formula & theory & remark & reaction threshold energy from thermochemistry at 0 K [eV] \\
\hline
gas-phase DEA channel GeH$_{2}$(SiH$_{3}$) + e⁻ → GeH$_{2}$⁻ + SiH$_{3}$ & CCSD(T)//ωB97X-D3(BJ) & not checked against measurements & 1.00 \\